Calculated properties

With r²SCAN, we obtain for Al3WSc2 (space group P4_332) an elastic shear modulus of 45 GPa and a tensile modulus of 119 GPa.